DFT results

[r2SCAN+U] tetragonal Cr1 Gd1 O4 in I4122, no. 98: quadrupole coupling size (Cr) = 37.8 MHz, highest NQR line (Cr) = 19.1 MHz, field gradient Vzz (O) = -4.24 ×10²¹ V/m², field gradient's asymmetry (O) = 0.97, quadrupole coupling size (O) = 2.62 MHz, highest NQR line (O) = 0.697 MHz